Ca7 Cu7 F32 K1 Y1 in P2, monoclinic by r2SCAN+U -> density 3.93 g cm⁻³, energy above the convex hull of competing phases 36 meV atom⁻¹
potassium bismuth oxide K₃BiO in C2/m, monoclinic by r2SCAN+rVV10 -> enthalpy of formation -0.97 eV atom⁻¹
In2AsP in I-42d by r2SCAN+rVV10 -> average volume per atom 26.8 Å3/atom
W-Zn-Al compound W₃Zn₅Al₁₀ in P321, trigonal by r2SCAN+rVV10 -> enthalpy of formation -0.03 eV atom⁻¹